DFT results

According to hybrid DFT (HSE06), ordered Cs$_{0.5}$Rb$_{0.5}$KPtTe$_2$ (C2) has a computed energy band gap of 1.67 eV.

According to hybrid DFT (HSE06), a sheet of SrGe2As2 (R-3m) (1 layer) has a conduction band minimum below the vacuum level of 3.40 eV.